DFT results

When Cr_{Al} in GaAlSb2 (No. 115) (alloy with ordered site occupancies) is calculated with hybrid DFT (HSE06) (remark: this method missed its lab check on levels), the no-phonon line energy for electron trapping by the defect in charge state 0 is 0.70 eV, the relaxation energy E_rel (electron capture, initial charge 0) is 0.14 eV, the avg. phonon energy (e⁻ capture at q = 0) is 17 meV, the lower bound on the Huang–Rhys factor S for electron capture in charge state 0 is 7.9, the classical electron capture barrier ΔE_b (initial charge 0) is 0.59 eV and the PL peak position for radiative electron capture by the 0 charge state is 0.57 eV.

We ran hybrid DFT (HSE06) on Gd_{Al} in rhombohedral lanthanum aluminate (No. 167) and found that its no-phonon line energy for electron trapping by the defect in charge state +1 is 5.07 eV, its relaxation energy E_rel (electron capture, initial charge +1) is 1.40 eV, its avg. phonon energy (e⁻ capture at q = +1) is 62 meV, its lower bound on the Huang–Rhys factor S for electron capture in charge state +1 is 22.4, its classical electron capture barrier ΔE_b (initial charge +1) is 2.40 eV and its PL peak position for radiative electron capture by the +1 charge state is 3.67 eV.

When interstitial Mn in Al8SbAs7 (F-43m) (an ordered alloy) is calculated with hybrid DFT (HSE06) (remark: a lower state may be missing; this method missed its lab check on levels), the ZPL energy for hole capture by the +1 charge state is 1.20 eV, the reorganisation energy λ for hole capture by a centre of charge +1 is 0.19 eV, the average phonon energy ⟨ħω⟩ for hole trapping at a defect of charge +1 is 35 meV, the Huang–Rhys factor S (lower bound, hole capture, q = +1) is 5.3, the ΔE_b (classical, nonradiative hole capture, q = +1) is 1.35 eV and the PL peak position for radiative hole capture by the +1 charge state is 1.01 eV.

We ran r2SCAN with HSE06 band edges on Ag_{Ti} in cubic strontium titanate (No. 221) and found that its ZPL energy for hole capture by the -2 charge state is 1.86 eV, its reorganisation energy λ for hole capture by a centre of charge -2 is 0.78 eV, its average phonon energy ⟨ħω⟩ for hole trapping at a defect of charge -2 is 76 meV, its Huang–Rhys factor S (lower bound, hole capture, q = -2) is 10.2, its ΔE_b (classical, nonradiative hole capture, q = -2) is 0.38 eV and its full width at half maximum of the emission band at 300 K for hole capture at charge -2 is 0.60 eV.

We ran hybrid DFT (HSE06) on Ir_{Zn} in inverse spinel zinc orthostannate (No. 91) (Wyckoff 4a site, 6-fold coordinated by O, mean neighbour distance 2.13 Å) and found that its no-phonon line energy for electron trapping by the defect in charge state +2 is 1.86 eV, its relaxation energy E_rel (electron capture, initial charge +2) is 0.78 eV, its avg. phonon energy (e⁻ capture at q = +2) is 69 meV, its lower bound on the Huang–Rhys factor S for electron capture in charge state +2 is 11.3, its classical electron capture barrier ΔE_b (initial charge +2) is 0.37 eV and its PL peak position for radiative electron capture by the +2 charge state is 1.07 eV.

We ran hybrid DFT (HSE06) on Mn_{i} in Al2SbAs (No. 115) (alloy with ordered site occupancies) (remark: a lower state may be missing; this method missed its lab check on levels) and found that its ZPL energy for hole capture by the +1 charge state is 0.85 eV, its reorganisation energy λ for hole capture by a centre of charge +1 is 0.19 eV, its average phonon energy ⟨ħω⟩ for hole trapping at a defect of charge +1 is 35 meV, its Huang–Rhys factor S (lower bound, hole capture, q = +1) is 5.5, its ΔE_b (classical, nonradiative hole capture, q = +1) is 0.57 eV and its PL peak position for radiative hole capture by the +1 charge state is 0.66 eV.

When Ru_{i} in cubic scandium oxide is calculated with r2SCAN with HSE06 band edges (remark: a lower state may be missing), the ZPL energy for hole capture by the +1 charge state is 3.91 eV, the reorganisation energy λ for hole capture by a centre of charge +1 is 1.38 eV, the average phonon energy ⟨ħω⟩ for hole trapping at a defect of charge +1 is 64 meV, the Huang–Rhys factor S (lower bound, hole capture, q = +1) is 21.4, the ΔE_b (classical, nonradiative hole capture, q = +1) is 1.16 eV and the full width at half maximum of the emission band at 300 K for hole capture at charge +1 is 0.76 eV.

We ran hybrid DFT (HSE06) on Nb_{Ga} in luzonite Ga3AlAs4 (No. 215) (alloy with ordered site occupancies) and found that its no-phonon line energy for electron trapping by the defect in charge state +1 is 1.26 eV, its relaxation energy E_rel (electron capture, initial charge +1) is 0.12 eV, its avg. phonon energy (e⁻ capture at q = +1) is 30 meV, its lower bound on the Huang–Rhys factor S for electron capture in charge state +1 is 4.0, its classical electron capture barrier ΔE_b (initial charge +1) is 2.67 eV and its PL peak position for radiative electron capture by the +1 charge state is 1.14 eV.